Calculated properties

Crystal & Symmetry & Theory & Enthalpy of formation [eV per atom] \\
\hline
intermetallic SrCaMgGa & F$\bar{4}$3m, #216 & SevenNet-0 (machine-learned potential) & -0.21 \\
W2Nb2S4TeSe3 & Pm & r2SCAN+rVV10 & -0.87 \\
Sn$_{3}$PbGe$_{2}$Si$_{2}$ & C2, #5 & DFT-r2SCAN & 0.14 \\
Au$_{2}$HgSiSSe$_{3}$ & Cm, #8 & DFT-HSE06 & -0.24 \\